Calculated properties

Compound & Symmetry & Case & Method & Remark & Result \\
\hline
NbTi3C4 & Pmmm, orthorhombic & +2.4% biaxial strain in the (001) plane & DFT-LDA & doubtful: the k-mesh, or the interpolation on it, may be too coarse & electronic DOS in a window of about ±0.2 eV centered on the Fermi energy 0.262 states/eV per atom \\
GeBi3SbTe7 & P3m1, trigonal & -1.5% biaxial strain in the (0001) plane & HSE06@PBE & - & computed direct band gap 0.621 eV \\
Pb8S2Se3Te3 & Pmm2, orthorhombic & +2% uniaxial strain along [001], other dimensions held & GGA-PBE & - & ⟨dNN⟩ 2.968 Å; minimum first-shell distance around Te 3.095 Å; maximum first-shell bond length around tellurium 3.636 Å \\
ordered Cd0.5Hg0.5Se & P-4m2, tetragonal & - & PET-MAD-S 1.6 (machine-learned potential) & - & average volume per atom 29.3 Å³/atom \\
Sr2TiRuO6 & I4/m, tetragonal & - & GGA-PBE & - & cell length a 5.576 Å; cell parameter along the c axis 7.912 Å; volumetric mass density 5.673 g/cc; ⟨dNN⟩ 2.111 Å \\
GeSiCSn & R3m, rhombohedral & -2% uniaxial strain along [0001] & GGA-PBEsol & - & electronic DOS in a window of about ±0.2 eV centered on the Fermi energy 0.040 states/eV per atom; energy difference ΔE with respect to the unstrained lattice 4.983 meV per atom; uniaxial tensile stress (negative in compression) -4.351 GPa \\
AgBPb & P6_3/mmc, hexagonal & - & DFT-LDA & - & average volume per atom 18.4 Å³/atom \\
Sr2HfRuO6 & I4/m, tetragonal & +2.4% uniaxial strain along [110] & revPBE & - & electronic DOS in a window of about ±0.2 eV centered on the Fermi energy 0.283 states/eV per atom; spin polarisation in the vicinity of the Fermi level -98.52 %; largest local spin magnetic moment μ_spin 1.348 μ_B \\
GeZn2O3 & C2, monoclinic & - & MACE-MPA-0 (machine-learned potential) & - & average volume per atom 12.9 Å³/atom \\
germanium nitride & I-43d, cubic & - & GGA-PBEsol & - & me* 0.21 m0 \\
Ba3CaV4O12 & Pmmm & - & PBE+U & - & average volume per atom 12.4 Å³/atom \\
TiAlNb5Ru7 & Amm2, orthorhombic & +1% uniaxial strain along [010] & GGA-PBE & - & maximum first-shell bond length around niobium 3.351 Å; mean lateral strain ε_lat -0.342 % \\